{"compound": "barium ytterbium tantalum oxide Ba2YbTaO6", "space_group": "R-3", "method": "r2SCAN shifted to the HSE06 gap", "n∞": 1.87, "optical dielectric constant": 3.50, "refractive index at 589 nm": 1.89, "zero-frequency electronic birefringence Δn(0)": 0.001, "birefringence (λ = 589 nm)": 0.001, "reciprocal dispersive power": 66}